DFT results

C6H14P4O4Te2 (space group P-1), +2.4% biaxial strain in the (001) plane | HSE06+D3(BJ) | calculated energy gap: 1.19 eV
ZrAl3-type InPd3, +0.5% biaxial strain parallel to (001) | DFT (LDA) (remark: doubtful: the average over energy may be far from the value at the Fermi level itself, and can even change the other way) | density of states N(E) averaged over approximately EF ± 0.2 eV: 0.432 states/eV per atom
Li2SrSiTe4 (space group No. 121) | DFT-HSE06 | calculated energy gap: 1.32 eV
C2CdN2Se2 (space group No. 14) | PET-MAD-S 1.6+D3(BJ) (machine-learned potential) | enthalpy of formation: 0.18 eV per atom
Hf2Sr3S7 (space group No. 139), at the lattice parameters of Ba3Hf2S7 | r2SCANh | calculated Eg (direct): 2.006 eV
ZnHgBe2TeSe3 (space group No. 8), -0.8% biaxial strain parallel to (001) | DFT-r2SCAN | electron effective mass: 0.16 m0
Sc3Ag3VSe8 (space group R-3m) | DFT-r2SCAN | net magnetic moment μ: 0.09 Bohr magnetons per atom
Au5Pt (space group No. 12) | DFT-r2SCAN | mean atomic volume: 17.1 A^3/atom
CuIr4 (space group No. 87) | MACE-MPA-0 (machine-learned potential) | lowest optical phonon frequency at Γ (imaginary shown as negative): 108.3 cm^-1
V2HfC2 (space group No. 44) | v2-sregTM | density of states N(E) averaged over approximately EF ± 0.4 eV: 0.577 states/eV per atom
C22H8S6 (space group No. 2) | HISS | calculated Eg (direct): 1.428 eV
NiZr3Ge2Si2 (space group No. 25), under 5 GPa | BEEF-vdW | density of states N(E) averaged over approximately EF ± 0.2 eV: 0.396 states/eV per atom
CoMnC2 (space group No. 6) | PBEsol+DMFT | maximum dynamically screened moment of a d shell in the paramagnetic state: 2.442 μB | largest instantaneous d-electron local moment: 2.940 μB
SnCs2Cl5Br (space group No. 107), at the lattice parameters of Cs2GeCl5Br | DFT-r2SCAN | Voigt–Reuss–Hill shear modulus: 8.07 GPa | VRH-averaged elastic modulus E: 20.67 GPa | elastic constant C11: 27.10 GPa | elastic constant C12: 7.64 GPa | elastic constant C13: 12.28 GPa
C22H12S2 (space group No. 4), sheared by +3% between the [010] and [100] axes | r2SCAN+D3(BJ) | shearing stress: 0.200 GPa
BeCaAsH (space group No. 156) | PBEsol+D3(BJ) | electron effective mass: 0.66 m0
Ta7Co (space group Pm-3), +1.5% biaxial strain in the (001) plane, other dimensions held | EAM (force field) | E_strain: 8.747 meV/atom | ⟨σ∥⟩ (tension positive): 5.102 GPa
InCo (space group No. 221) | DFT-PBEsol | elastic constant C12: 133.3 GPa | elastic constant C44: 92.63 GPa | maximum site-projected spin moment: 0.354 μB | Hill-averaged Poisson ratio: 0.336 | longitudinal wave speed cL in a polycrystal: 4.753 km/s | isotropic aggregate VS: 2.363 km/s
C5H4I2OS2 (space group No. 15) | r2SCAN+D3(BJ) | enthalpy of formation: -0.17 eV per atom
In2ZnRh4Fe (space group No. 123) | rVV10 | net magnetic moment μ: 0.55 Bohr magnetons per atom
MgCaRb2Sb2 (space group No. 115), ε_[001] = -0.5%, uniaxial | DFT-r2SCAN | E_strain: 0.085 meV/atom | tension-positive uniaxial stress: -0.133 GPa
weberite-type Ag2Te2O7, +1.5% biaxial strain parallel to (001) | DFT-r2SCAN (remark: doubtful) | E_strain: 3.797 meV/atom
ZnPb4Se5 (space group R-3m) | MACE-MPA-0 (machine-learned potential) | elastic constant C11: 41.18 GPa | elastic constant C12: 61.87 GPa | elastic constant C13: 39.62 GPa | elastic constant C33: 75.21 GPa | elastic constant C44: 18.27 GPa
γ-FeSi2, +1% biaxial strain parallel to (111) | WC | density of states N(E) averaged over approximately EF ± 0.2 eV: 0.862 states/eV per atom | average vF: 4.054 10⁵ m/s